First-principles data

| formula | space group | system | method | remark | static dielectric constant | measured |
|---|---|---|---|---|---|---|
| Cs₂Y₂S₃Te | #156 | - | PBEsol | - | 13 | - |
| CaCdOSe | #186 | - | PBEsol | doubtful | 13 | - |
| NaH₂SI | #51 | - | r2SCAN | - | 5 | - |
| InGaAl₄P₆ | #156 | - | PBEsol | - | 11 | - |
| LiBrF₂ | #194 | - | r2SCAN+D3(BJ) | doubtful | 24 | - |
| Mg₄TaNbN₆ | #5 | - | PBEsol | - | 75 | - |
| Rb₃AsSe₄ | #217 | - | PBEsol | doubtful | 8 | - |
| wurtzite magnesium telluride | - | +3% shear strain between [11-20] and [1-100] | PBEsol | - | 8 | unstrained MgTe (β, wurtzite, P63mc): static permittivity 6.1 |
| Li2SiTeO6 | R3 | - | r2SCAN | - | 9 | - |
| RbLiGeF₆ | #149 | +3.6% shear strain between [0001] and [1-100] | PBEsol | - | 5 | - |
| wurtzite zinc sulphide | - | +2.25% shear strain between [0001] and [1-100] | SG4 | - | 9 | unstrained ZnS (zincblende, F-43m): static permittivity 8.1 |
| Ba₂CaTe₃ | #164 | - | PBEsol | - | 13 | - |
| LuSc3S4F4 | I4mm | - | PBEsol | doubtful | 21 | - |
| Ca₃PbS₄ | #123 | at 4 GPa | PBEsol | doubtful | 19 | - |
| Zn₄TaNbN₆ | #8 | - | r2SCAN+D3(BJ)-ATM | - | 13 | - |
| K₂Tl₂SeS₃ | #42 | - | PBEsol | - | 12 | - |